With r2SCAN+rVV10, we obtain for the reaction InCH3(g) → InCH3* (adsorption of a growth species) on pristine GaAs(001) c(4×4)β (slab model with a 1.28 nm² lateral cell) (remark: not checked against measurements; a bond of the slab itself opens) an energy change on adsorption ΔE of -1.91 eV.
Calculations on atomic H on the Pd(111) surface (1.7 H atoms/nm², most stable site) with rev-vdW-DF2 (remark: this method missed its lab check on pure metals) yield an adsorption energy of H relative to ½ H2(g) (negative = exothermic) of -0.57 eV.
Calculations on AlMe2Cl adsorbed on β-Si3N4(0001) with 6.0 Si-H and 6.0 NH per nm² (intact molecule, surface coverage 0.67 nm^-2) with ωB97M-V//r2SCAN+rVV10 (remark: not checked against measurements) yield a binding energy relative to ½ (Me2AlCl)2 in the gas phase (negative = more stable than the free molecule) of -0.53 eV.
Calculations on AlCl3 adsorbed on bare Si(111), with adatoms and rest atoms (2×2) (coverage 0.65 per nm², intact) with HSE06-D3//r2SCAN+rVV10 (remark: the same calculation in r2SCAN+rVV10 missed its lab check) yield a binding energy relative to ½ Al2Cl6 (negative = more stable than ½ Al2Cl6) of -1.44 eV.
Calculations on dimethylaluminium chloride on Ge(110) terminated by one H per top-layer Ge atom (intact molecule, surface coverage 0.74 nm^-2) with ωB97M-V//r2SCAN+rVV10 (remark: not checked against measurements) yield a binding energy relative to ½ (Me2AlCl)2 in the gas phase (negative = more stable than the free molecule) of 0.13 eV.
Calculations on the reaction GaCH3(g) → GaCH3* (adsorption of a growth species) on clean GaN (10-10) (slab model with a 1.32 nm² lateral cell) with ωB97M-V//r2SCAN+rVV10 (remark: not checked against measurements) yield an energy change on adsorption ΔE of -2.41 eV.
Calculations on AlMe3 adsorbed on fluorinated wurtzite ZnO(10-10), with 11.9 F per nm² (intact molecule, surface coverage 0.75 nm^-2) with ωB97M-V//r2SCAN+rVV10 (remark: not checked against measurements; the surface is metastable, as it has a lower form; a bond of the surface opens) yield an adsorption energy with respect to half a free trimethylaluminium dimer of -1.06 eV.
With r2SCAN+rVV10, we obtain for AlMe2Cl adsorbed on the bare Cu(110) surface (intact molecule, surface coverage 0.93 nm^-2) (remark: this method missed its lab check) a binding energy relative to ½ (Me2AlCl)2 in the gas phase (negative = more stable than the free molecule) of -1.31 eV.
With BEEF-vdW on rescaled rev-vdW-DF2 geometries, we obtain for the surface-bound N atom on the Si-terminated ZrSi2(021) slab (axes c < a < b, 1.6 N atoms/nm², most stable site) (remark: the same calculation in rev-vdW-DF2 missed its lab check on pure metals) an E_ads(N) vs. NH3(g) − 3/2 H2(g) (exothermic if < 0) of -0.14 eV.
Calculations on AlCl3 adsorbed on W(110), with half a layer of O in threefold hollows (2×1) (coverage 0.88 per nm², intact) with r2SCAN+rVV10 (remark: not checked against measurements; at best metastable, as a reacted form is lower in r2SCAN+rVV10) yield a binding energy relative to ½ Al2Cl6 (negative = more stable than ½ Al2Cl6) of -1.24 eV.
Calculations on AlMe3 adsorbed on bare WC(0001), ending in W (coverage 1.14 per nm², intact) with r2SCAN+rVV10 (remark: this method missed its lab check; at best metastable, as a reacted form is lower in r2SCAN+rVV10) yield an adsorption energy with respect to half a free trimethylaluminium dimer of -1.80 eV.
Calculations on a pristine freestanding hexagonal SiO2 bilayer with one NO molecule on it with RPBE-D3(0) on r2SCAN+rVV10 geometries (remark: r2SCAN+rVV10 missed its lab check on the few such cases measured) yield an adsorption energy (in its physisorption well on the way out, negative if bound) of -0.099 eV, an adsorption energy (in its physisorption well on the way in, negative if bound) of -0.083 eV and an E_ads at the in-pore minimum (free-gas reference, negative if exothermic) of 0.084 eV.
With rev-vdW-DF2, we obtain for S adsorbed on Ru(0001) (S coverage 1.7 atoms/nm², lowest-energy site) (remark: this method missed its lab check on pure metals) a sulfur chemisorption energy (gas reference: H2S minus H2, exothermic negative) of -2.67 eV.
With ωB97M-V//r2SCAN+rVV10, we obtain for AlMe3 adsorbed on fluorinated α-Al2O3(0001), with 5.1 terminal F and 5.1 bridging F per nm² (coverage 0.73 per nm², intact) (remark: not checked against measurements; partly dissociated, with a bond stretched by over 18%; at best metastable, as a reacted form is lower in r2SCAN+rVV10) an adsorption energy with respect to half a free trimethylaluminium dimer of -1.21 eV.
With rev-vdW-DF2, we obtain for the surface-bound N atom on the Si-terminated NiSi2(111) slab (N coverage 2.0 atoms/nm², lowest-energy site) (remark: this method missed its lab check on pure metals) an E_ads(N) vs. NH3(g) − 3/2 H2(g) (exothermic if < 0) of 1.41 eV.
With rev-vdW-DF2 on r2SCAN+rVV10 geometries, we obtain for a single H2 molecule on suspended graphene with a one-ring hexavacancy whose 6 edge carbons are substituted by nitrogen (remark: r2SCAN+rVV10 missed its lab check on the few such cases measured; the molecule can also react with the sheet) a physisorption energy (negative if bound) of -0.093 eV.
Calculations on atomic H on the Si-terminated IrSi(011) surface (axes b < a < c, 1.3 H atoms/nm², most stable site) with rev-vdW-DF2 (remark: this method missed its lab check on pure metals) yield an adsorption energy of H relative to ½ H2(g) (negative = exothermic) of -0.43 eV.
Calculations on the reaction GaCH3(g) → GaCH3* (adsorption of a growth species) on clean GaP(001)-2×4 with mixed dimers (2.36 nm² cell) with HSE06-D3(BJ)//r2SCAN+rVV10 (remark: not checked against measurements; a bond of the slab itself opens) yield an energy change on adsorption ΔE of -2.06 eV.
With BEEF-vdW on rescaled rev-vdW-DF2 geometries, we obtain for atomic B on the Co/Si-terminated CoSi(100) surface (1.3 B atoms/nm², most stable site) (remark: the same calculation in rev-vdW-DF2 missed its lab check on pure metals; the clean slab may be magnetic; run without spin, though it may be magnetic) an E_ads(B) vs. BH3(g) − 3/2 H2(g) (exothermic if < 0) of 0.26 eV.
Calculations on AlCl3 adsorbed on hydroxylated MgO(111), with 13.1 bridging OH per nm² (intact molecule, surface coverage 1.09 nm^-2) with r2SCAN+rVV10 (remark: not checked against measurements) yield a binding energy relative to ½ Al2Cl6 (negative = more stable than ½ Al2Cl6) of -2.22 eV.
Calculations on trimethylaluminium on clean TiC(100) (intact molecule, surface coverage 0.82 nm^-2) with vdW-DF2 (remark: the same calculation in r2SCAN+rVV10 missed its lab check) yield an adsorption energy with respect to half a free trimethylaluminium dimer of -0.86 eV.
With HSE06-D3//r2SCAN+rVV10, we obtain for AlMe2Cl adsorbed on AlN(10-10), with one NH2 on each top Al and one H on each top N (intact molecule, surface coverage 1.08 nm^-2) (remark: not checked against measurements) a binding energy relative to ½ (Me2AlCl)2 in the gas phase (negative = more stable than the free molecule) of -1.23 eV.
Calculations on AlMe2Cl adsorbed on bare monoclinic ZrO2(-111) (intact molecule, surface coverage 0.75 nm^-2) with RPBE-D3//r2SCAN+rVV10 (remark: not checked against measurements) yield a binding energy relative to ½ (Me2AlCl)2 in the gas phase (negative = more stable than the free molecule) of -1.70 eV.
With RPBE//r2SCAN+rVV10, we obtain for the reaction GaCl(g) → GaCl* (adsorption of a growth species) on clean InN(11-20) (1.40 nm² cell) (remark: not checked against measurements) an energy change on adsorption ΔE of -1.24 eV.